Computed values

| Compound | Symmetry | System | Functional | Remark | ω_max(Γ) [1/cm] |
|---|---|---|---|---|---|
| V5Zn | Cmmm | on the lattice of V5Au | hybrid DFT (HSE06) | without LO-TO splitting | 310 |
| LuTaAs2 | P63/mmc | - | SevenNet-0 (machine-learned potential) | without LO-TO splitting | 228 |
| Mo2Ru4AgAl | R-3m | -1.2% uniaxial strain along [0001] | DFT (r2SCAN) | without LO-TO splitting | 377 |
| Cd3HgSeTe3 | Pmm2 | - | DFT (PBEsol) | without LO-TO splitting | 174 |
| Hf₂VMo₂ | R3̄m | uniaxial strain ∥ [112̄0]: +3.6%, transverse dimensions constant | DFT (PBEsol) | without LO-TO splitting | 207 |
| Ge₄Sn | C2/m | - | DFT (PBEsol) | without LO-TO splitting | 273 |
| Zr₄GaSi | I422 | - | DFT (r2SCAN) | without LO-TO splitting | 308 |
| Hf₂TiTe₃H₆ | Cm | - | PET-OMAD-S (machine-learned potential) | without LO-TO splitting | 1383 |
| Rh₄Pt | I4/m | - | MACE-MPA-0 (machine-learned potential) | without LO-TO splitting | 191 |
| CsCl-type ruthenium monosilicide | - | uniaxially strained by -1.2% along [111] | DFT (PBEsol) | without LO-TO splitting | 269 |
| RuCuGa2 | P4/mmm | - | DFT (PBEsol) | without LO-TO splitting | 248 |
| Ta₂WTi | Fm3̄m | cell parameters taken from Ta₂WCu | hybrid DFT (HSE06) | without LO-TO splitting | 239 |